formula, symmetry, case, method, result
calcium copper oxychloride (Ca2CuO2Cl2), "I4/mmm, tetragonal", -, DFT (PBEsol), E_f -2.1 eV per atom
scrutinyite (lead dioxide), -, "(100) slab, film thickness 7.6 Å", DFT (PBE), ionisation energy 7.5 eV